When VNiF (vanadium nickel fluoride) [R3m, #160] is calculated with PBE, the density of states within about 0.2 eV of the Fermi level is 0.995 states/eV per atom and the mean Fermi velocity is 2.501 10⁵ m/s.

When a film, in (0001) orientation, of Ag (about 14 Å thick) is calculated with r²SCAN, the density of states within about 0.2 eV of the Fermi level is 0.290 states/eV per atom.

We ran PBEsol on ZrTiN2 [P-6m2] and found that its density of states within about 0.2 eV of the Fermi level is 0.279 states/eV per atom.

When a (101̄0)-oriented surface of WCu₅ intermetallic [P6₃22, #182] (7.8 Å film) is calculated with revPBE, the density of states within about 0.2 eV of the Fermi level is 0.839 states/eV per atom.